DFT results

DFT-r2SCAN predicts that HfO2 with a crystalline Nb3Mo overlayer, interfacial oxygen 7 nm⁻² (remark: a learned potential made the glass) has a work function of the separated electrode of 5.312 eV and a work of separation W_sep without relaxation of 3.647 J m⁻².

HSE06 with spin–orbit coupling predicts that In0.0625Al0.0625Ga0.875Sb/Ga0.8125Al0.1875Sb on a (001) GaSb substrate has a conduction band discontinuity ΔEc (positive if higher in Ga0.8125Al0.1875Sb) of 0.138 eV, a valence band discontinuity ΔEv (positive if higher in In0.0625Al0.0625Ga0.875Sb) of 0.079 eV, a computed Eg(In0.0625Al0.0625Ga0.875Sb) of 0.583 eV and a computed Eg(Al0.1875Ga0.8125Sb) of 0.800 eV.